Computed values

Within LDA, Fe2MnRu6Nb3 [Immm, no. 71] (remark: doubtful: the average over energy may be far from the value at the Fermi level itself, and can even change the other way) is found to have a density of states within about 0.4 eV of the Fermi level of 0.921 states/eV per atom. Ta4Se3S5 [Cm, no. 8] was studied in LDA, where its density of states within about 0.4 eV of the Fermi level equals 0.491 states/eV per atom. Within r2SCAN+SOC, In2ScS4 [Imma, no. 74] is found to have a density of states within about 0.4 eV of the Fermi level of 0.404 states/eV per atom. Ag3Cu3Pt2 [Fmmm, no. 69] was studied in BLYP, where its density of states within about 0.4 eV of the Fermi level equals 0.339 states/eV per atom. CoNb5 [P2/m, no. 10] was studied in HSE06, where its density of states within about 0.4 eV of the Fermi level equals 0.719 states/eV per atom. Within r2SCAN, In2CaSi2 [C2/m, no. 12] is found to have a density of states within about 0.4 eV of the Fermi level of 0.127 states/eV per atom and a highest zone-centre vibration of the computed cell of 311.9 cm⁻¹. AuPt [P4/mmm, no. 123] (1/1 superlattice) was studied in HSEsol, where its density of states within about 0.4 eV of the Fermi level equals 0.547 states/eV per atom. GaCu2Pt3 [P2/m, no. 10] was studied in LDA, where its density of states within about 0.4 eV of the Fermi level equals 0.391 states/eV per atom. Ni2GeSi [Pmn2_1, no. 31] was studied in MS0, where its density of states within about 0.4 eV of the Fermi level equals 0.265 states/eV per atom. Within HISS+SOC, Pt3NbS8 [P-3m1, no. 164] (remark: doubtful: the cells may be in different spin or electronic states, so their differences needn't come from the stated change) is found to have a density of states within about 0.4 eV of the Fermi level of 0.217 states/eV per atom. Within vdW-DF-cx, ZnGePSb [Cm, no. 8] is found to have a density of states within about 0.4 eV of the Fermi level of 0.080 states/eV per atom. Within WC, PdCaBr5 [C2/c, no. 15] is found to have a density of states within about 0.4 eV of the Fermi level of 0.147 states/eV per atom.